Calculated properties

r²SCAN predicts that Ti6OF (P-31c) has a crystallographic density Dx of 4.82 g/cm3, a formation energy with respect to competing phases of 130 meV per atom, an E_coh of 5.24 eV atom⁻¹ and a total DOS at the Fermi energy of 0.52 per eV per atom.

In the lab, Fe3B (phase not stated) shows a density of 7.383 g/cm³ (X-ray). r²SCAN gives orthorhombic Fe3B (Pnma) a crystallographic density Dx of 7.45 g/cm3, a formation energy with respect to competing phases of 21 meV per atom, an E_coh of 5.21 eV atom⁻¹ and a total DOS at the Fermi energy of 0.43 per eV per atom.

r²SCAN gives Ba3CdNb2O9 (P-3m1) a crystallographic density Dx of 6.49 g/cm3, a formation energy with respect to competing phases of -40 meV per atom and an E_coh of 5.99 eV atom⁻¹.

When TiB (Pnma) is measured, the density is 4.56 g/cm³ and the cohesive energy is 6.05 eV per atom (298 K). r²SCAN predicts that TiB (Pnma) has a crystallographic density Dx of 4.60 g/cm3, a formation energy with respect to competing phases of -19 meV per atom, an E_coh of 6.31 eV atom⁻¹ and a total DOS at the Fermi energy of 0.45 per eV per atom.

r2SCAN+rVV10 predicts that Tm3Ni2Hg2 (Cmmm) has a crystallographic density Dx of 12.11 g/cm3, a formation energy with respect to competing phases of 8 meV per atom and a total DOS at the Fermi energy of 0.55 per eV per atom.

r²SCAN predicts that CrCo2B4 (Immm) has a crystallographic density Dx of 6.68 g/cm3, a formation energy with respect to competing phases of 4 meV per atom, an E_coh of 5.67 eV atom⁻¹ and a total DOS at the Fermi energy of 0.24 per eV per atom.

r²SCAN gives ZrGe2O6 (P-31m) a crystallographic density Dx of 5.85 g/cm3, a formation energy with respect to competing phases of 32 meV per atom and an E_coh of 5.80 eV atom⁻¹.

r2SCAN+U gives Ba3CrO6 (Cmc21) a crystallographic density Dx of 4.61 g/cm3 and a formation energy with respect to competing phases of 19 meV per atom.

r2SCAN+U gives Lu2MnTiO6 (P2_1/c) a crystallographic density Dx of 7.99 g/cm3 and a formation energy with respect to competing phases of 16 meV per atom.

r²SCAN predicts that KAlF4 (P2_1/m) has a crystallographic density Dx of 2.89 g/cm3, a formation energy with respect to competing phases of -9 meV per atom and an E_coh of 4.98 eV atom⁻¹.

r2SCAN+rVV10 gives Mg2HgSeS2 (Cmc21) a crystallographic density Dx of 4.42 g/cm3, a formation energy with respect to competing phases of 90 meV per atom and an E_coh of 3.33 eV atom⁻¹.

r²SCAN predicts that ordered Mg0.5Hg0.5Se (I-42d) has a crystallographic density Dx of 5.71 g/cm3, a formation energy with respect to competing phases of 17 meV per atom and an E_coh of 2.66 eV atom⁻¹.

r²SCAN gives Ta2Te4O13 (Pc) a crystallographic density Dx of 6.37 g/cm3, a formation energy with respect to competing phases of 15 meV per atom and an E_coh of 5.07 eV atom⁻¹.

r²SCAN predicts that Na3Nb4O12 (P1) has a crystallographic density Dx of 4.37 g/cm3 and a formation energy with respect to competing phases of 81 meV per atom.

r²SCAN gives Y4HfN5 (C2/m) a crystallographic density Dx of 7.23 g/cm3, a formation energy with respect to competing phases of 3 meV per atom, an E_coh of 6.66 eV atom⁻¹ and a total DOS at the Fermi energy of 0.13 per eV per atom.

In the lab, CrB (Cmcm) shows a density of 6.17 g/cm³ (orthorhombic). r²SCAN predicts that orthorhombic CrB has a crystallographic density Dx of 6.31 g/cm3, a formation energy with respect to competing phases of 7 meV per atom, an E_coh of 5.26 eV atom⁻¹ and a total DOS at the Fermi energy of 0.53 per eV per atom.

r²SCAN gives Ti2Si2O7 (C2/m) a crystallographic density Dx of 3.61 g/cm3, a formation energy with respect to competing phases of 39 meV per atom and an E_coh of 6.56 eV atom⁻¹.

When Cu0.5In2.5S4 (alloy, spinel, Fd-3m) is measured, the density is 4.85 g/cm³ (X-ray density). r²SCAN gives CuIn5S8 (F-43m) a crystallographic density Dx of 4.81 g/cm3, a formation energy with respect to competing phases of -7 meV per atom and an E_coh of 3.56 eV atom⁻¹.

As measured, Pr2O2Se (P-3m1) has a density of 6.65 g/cm³ (hexagonal). r²SCAN gives Pr2O2Se (P-3m1) a crystallographic density Dx of 6.47 g/cm3 and a formation energy with respect to competing phases of -120 meV per atom.

r²SCAN gives La4Mg3Sn (R-3m) a crystallographic density Dx of 4.97 g/cm3, a formation energy with respect to competing phases of 43 meV per atom, an E_coh of 3.34 eV atom⁻¹ and a total DOS at the Fermi energy of 1.01 per eV per atom.

r²SCAN predicts that Sc4BS3 (R-3m) has a crystallographic density Dx of 3.47 g/cm3, a formation energy with respect to competing phases of 131 meV per atom, an E_coh of 5.57 eV atom⁻¹ and a total DOS at the Fermi energy of 0.46 per eV per atom.

r²SCAN predicts that Lu2ZrO5 (Cmcm) has a crystallographic density Dx of 7.19 g/cm3, a formation energy with respect to competing phases of 40 meV per atom and an E_coh of 7.32 eV atom⁻¹.

r²SCAN predicts that BaY2ZnO5 (Pnma) has a crystallographic density Dx of 6.14 g/cm3, a formation energy with respect to competing phases of 1 meV per atom and an E_coh of 6.05 eV atom⁻¹.

r2SCAN+rVV10 gives Ba4Ag3Zn (Pmm2) a crystallographic density Dx of 5.52 g/cm3, a formation energy with respect to competing phases of 13 meV per atom, an E_coh of 2.73 eV atom⁻¹ and a total DOS at the Fermi energy of 0.79 per eV per atom.

r²SCAN predicts that SrCu2Ga (R-3m) has a crystallographic density Dx of 5.70 g/cm3, a formation energy with respect to competing phases of -19 meV per atom, an E_coh of 3.38 eV atom⁻¹ and a total DOS at the Fermi energy of 0.45 per eV per atom.

r²SCAN predicts that CeCoAl4Si2 (P4/mmm) has a crystallographic density Dx of 4.44 g/cm3, a formation energy with respect to competing phases of -34 meV per atom, an E_coh of 4.53 eV atom⁻¹ and a total DOS at the Fermi energy of 0.31 per eV per atom.

r2SCAN+rVV10 gives Gd2SeI2 (R-3m) a crystallographic density Dx of 6.73 g/cm3, a formation energy with respect to competing phases of -17 meV per atom, an E_coh of 4.60 eV atom⁻¹ and a total DOS at the Fermi energy of 0.21 per eV per atom.

r2SCAN+rVV10 predicts that MgHg3Te4 (P-43m) has a crystallographic density Dx of 6.86 g/cm3, a formation energy with respect to competing phases of 13 meV per atom and an E_coh of 2.10 eV atom⁻¹.

r²SCAN predicts that TmCrB4 (Pbam) (no spin) has a crystallographic density Dx of 7.75 g/cm3.

rev-vdW-DF2 predicts that ScTe3 (Cmcm) has a crystallographic density Dx of 6.34 g/cm3, a formation energy with respect to competing phases of 58 meV per atom and a total DOS at the Fermi energy of 0.307 per eV per atom.

r2SCAN+rVV10 gives KAuSe2 (P4/mbm) a crystallographic density Dx of 6.09 g/cm3, a formation energy with respect to competing phases of -54 meV per atom and an E_coh of 3.22 eV atom⁻¹.

r2SCAN+U predicts that BiMg2FeO6 (R3) has a crystallographic density Dx of 6.11 g/cm3 and a formation energy with respect to competing phases of 21 meV per atom.